When In-doped Ni at 600 K is calculated with r2SCAN, the free energy change per solute atom on segregation from the bulk to grain boundaries is -0.761 eV, the solute segregation energy at the strongest trapping site is -1.08 eV and the excess volume per solute atom is 8.68 Å3.
When Ag-doped Cu at 500 K is calculated with r2SCAN, the free energy change per solute atom on segregation from the bulk to grain boundaries is -0.379 eV, the solute segregation energy at the strongest trapping site is -0.613 eV and the excess volume per solute atom is 6.21 Å3.
When Mo in Cu at 600 K is calculated with r2SCAN, the free energy change per solute atom on segregation from the bulk to grain boundaries is -0.444 eV, the solute segregation energy at the strongest trapping site is -0.563 eV and the excess volume per solute atom is 5.63 Å3.
When Sn-doped Al at 400 K is calculated with r2SCAN, the free energy change per solute atom on segregation from the bulk to grain boundaries is -0.669 eV, the solute segregation energy at the strongest trapping site is -0.892 eV and the excess volume per solute atom is 11.1 Å3.
We ran r2SCAN on Zr-doped Cu at 650 K and found that its free energy change per solute atom on segregation from the bulk to grain boundaries is -1.03 eV, its solute segregation energy at the strongest trapping site is -1.22 eV and its excess volume per solute atom is 11.8 Å3.
When Pb-doped Al at 650 K is calculated with r2SCAN, the free energy change per solute atom on segregation from the bulk to grain boundaries is -0.935 eV, the solute segregation energy at the strongest trapping site is -1.32 eV and the excess volume per solute atom is 16.9 Å3.
We ran r2SCAN on C in Al at 700 K and found that its free energy change per solute atom on segregation from the bulk to grain boundaries is -0.475 eV, its solute segregation energy at the strongest trapping site is -0.771 eV and its excess volume per solute atom is 6.55 Å3.
We ran r2SCAN on Ge in Cu at 700 K and found that its free energy change per solute atom on segregation from the bulk to grain boundaries is -0.383 eV, its solute segregation energy at the strongest trapping site is -0.565 eV and its excess volume per solute atom is 3.68 Å3.
When Ga-doped Cu at 600 K is calculated with r2SCAN, the free energy change per solute atom on segregation from the bulk to grain boundaries is -0.226 eV, the solute segregation energy at the strongest trapping site is -0.296 eV and the excess volume per solute atom is 2.93 Å3.
When N-doped Al at 600 K is calculated with r2SCAN, the free energy change per solute atom on segregation from the bulk to grain boundaries is -0.357 eV, the solute segregation energy at the strongest trapping site is -0.433 eV and the excess volume per solute atom is 11.8 Å3.
We ran r2SCAN on In-doped Cu at 500 K and found that its free energy change per solute atom on segregation from the bulk to grain boundaries is -0.587 eV, its solute segregation energy at the strongest trapping site is -0.925 eV and its excess volume per solute atom is 9.81 Å3.
When Tl-doped Ag at 650 K is calculated with r2SCAN, the free energy change per solute atom on segregation from the bulk to grain boundaries is -0.243 eV, the solute segregation energy at the strongest trapping site is -0.418 eV and the excess volume per solute atom is 7.47 Å3.